Simulation summary

(112̄0) HfPt₂O₆ surface [P3̄1m], 10.4 Å thick film; DFT (PBEsol); IP: 6.20 eV
cabriite (Pd₂CuSn); DFT (PBEsol); density of states within about 0.4 eV of the Fermi energy: 0.457 states/eV per atom
NiTaO4 [I41md], (110) surface, 7.0 Å film; DFT (PBEsol); electron affinity: 6.94 eV
CsRbTe [P4/nmm], neutral Rb vacancy (V_Rb), pure-element reservoirs, 24-atom supercell; DFT (PBEsol); E_form: 2.66 eV
Cd₄Te₂SSe [Cm]; GW (G0W0@r2SCAN); computed VBM–CBM gap: 1.41 eV
(100) Pd₃Bi surface [Pmma], 21.1 Å thick film; hybrid DFT (HSE06) (remark: doubtful: it includes the strain energy of another functional's geometry); surface energy γ: 0.91 J m-2
FeNi14Si [P4/mmm], neutral Ni vacancy (site 4 of 5), 32-atom cell, from the pure elements; MACE-MPA-0 (machine-learned potential); E_form: 1.33 eV
ThZn₄ [I4/mmm]; DFT (PBEsol); density of states within about 0.4 eV of the Fermi energy: 0.570 states/eV per atom
Gd₃CI₃ [P2₁/m], Zr-on-Gd substitution (Zr_Gd) (3-fold site), 1-in-12 replacement; DFT (PBEsol) (remark: doubtful); density of states within about 0.4 eV of the Fermi energy: 1.048 states/eV per atom
VO (vanadium monoxide) [P4/nmm], (100) surface plane, 9.8 Å thick film; DFT (PBEsol); density of states within about 0.2 eV of the Fermi energy: 0.428 states/eV per atom
MnGaGe [P4/nmm], Sb-on-Ge substitution (Sb_Ge), 1-in-8 replacement; DFT (r2SCAN); unit-cell parameter a: 4.069 angstrom; c lattice constant: 5.931 angstrom; mean dopant-site bond length (CN = 9): 2.818 angstrom; relative variation of the volume per atom: 2.244 %
PdCu4Zn5 [P4/mmm], (110) surface, 4.2 Å film; hybrid DFT (HSE06) (remark: doubtful: the cells may differ in a second way, such as a distortion that only some of them made, so their differences needn't come from the stated change); E_vac − EF: 4.42 eV
Pb₄Sn₃S₇ [R3m]; DFT (r2SCAN); computed E_LUMO − E_HOMO: 0.120 eV
TiVSn₂Se₈ [P1]; HSE06+D3(BJ); density of states within about 0.4 eV of the Fermi energy: 0.313 states/eV per atom; spin polarization around the Fermi energy: 28.85 %; maximum site-projected spin moment: 1.701 Bohr magnetons
(110) ordered TaW₀.₅Mo₀.₅ surface [P4mm], 4.5 Å thick film; v2-sregTM; density of states within about 0.2 eV of the Fermi energy: 1.302 states/eV per atom
Au₆Si [P4/mmm], Pt-on-Au substitution (Pt_Au) (site 2 of 3), 1-in-24 replacement; MS-B86bl (remark: doubtful: it includes the strain energy of another functional's geometry); energy of substitution: 0.37 eV
(010) Bi₃AsSe₃ surface [P2₁/m], 8.4 Å thick film; hybrid DFT (HSE06); computed VBM–CBM gap: 0.95 eV
(110) BaSn₂Te₃ surface [Pmc2₁], 4.1 Å thick film; BEEF-vdW; computed VBM–CBM gap: 1.28 eV
BaSi2 [P4332], Re substituting for Si, 1 in 16; hybrid DFT (HSE06) (remark: doubtful); net spin magnetisation per cell: 0.248 Bohr magnetons; maximum site-projected spin moment: 0.033 Bohr magnetons
(110) MgYNiCu surface [F4̄3m], 9.2 Å thick film; r2SCAN+rVV10 (remark: doubtful: the k-mesh, or the interpolation on it, may be too coarse); density of states within about 0.2 eV of the Fermi energy: 0.708 states/eV per atom
(100) Pd₂AuAg₂In₂ surface [C2/m], 9.1 Å thick film; DFT (r2SCAN); mean nearest-neighbor separation: 2.753 angstrom; film thickness (nucleus to nucleus): 8.333 angstrom; shortest interatomic distance d_min: 2.666 angstrom
YIr₂ [P6₃/mmc]; r2SCAN+SOC; density of states within about 0.4 eV of the Fermi energy: 0.600 states/eV per atom
Sr2Ti2AsSbOF2 [I4mm], Cl substituting for O, 1 in 4; DFT (r2SCAN); density of states within about 0.4 eV of the Fermi energy: 0.382 states/eV per atom
Bi2OSF2 [Pmc21], Sn substituting for Bi (7-fold site), 1 in 8; r2SCAN+D3(BJ); unit-cell parameter a: 3.799 angstrom; lattice parameter b: 7.694 angstrom; c lattice constant: 7.042 angstrom; mean dopant-site bond length (CN = 7): 2.582 angstrom; relative variation of the volume per atom: -0.138 %
ordered Mg₀.₇₅Hg₀.₂₅Te [P4̄3m], Se-on-Te substitution (Se_Te), 1-in-16 replacement; DFT (LDA) (remark: doubtful: it includes the strain energy of another functional's geometry); energy of substitution: -0.46 eV
Ba3Sr2In4 [P-3m1], (10-11) surface, 4.6 Å film; WC; computed VBM–CBM gap: 0.00 eV
Ba₂Sr₂Cu [P4/mmm], neutral Ba vacancy (V_Ba) (12-fold site), pure-element reservoirs, 30-atom supercell; r2SCAN+rVV10; E_form: 0.92 eV
Sn2Si5C [Pm]; DFT (r2SCAN); nearest-neighbor distance averaged over Si atoms: 2.176 angstrom
HfZrNbS₆ [P312], 2D form, 2 layers thick; DFT (r2SCAN); density of states within about 0.2 eV of the Fermi energy: 0.495 states/eV per atom
Mg₂ZnWO₆ [R3], Au-on-Mg substitution (Au_Mg) (site 2 of 2), 1-in-8 replacement; DFT (PBEsol); net spin magnetisation per cell: 1 Bohr magnetons; maximum site-projected spin moment: 0.463 Bohr magnetons
In7Al [Fm-3m], neutral In vacancy (next to 2 Al and 10 In), 32-atom cell, Al-rich; MACE-MPA-0 (machine-learned potential); E_form: 0.37 eV
NpRu2Si2 [I4/mmm], (100) surface, 8.2 Å film; DFT (PBEsol); density of states within about 0.2 eV of the Fermi energy: 2.088 states/eV per atom; spin polarization around the Fermi energy: 72.42 %